DFT results

| formula | symmetry | case | method | result |
|---|---|---|---|---|
| Sr2GaAl7 | P-4m2 | - | DFT-LDA | formation energy per atom -0.27 eV per atom |
| SrPtO3 | Imma | -2% biaxial strain in the (100) plane | r2SCAN meta-GGA | strain energy 10.65 meV atom⁻¹; avg. in-plane stress (+ = tension) -6.970 GPa |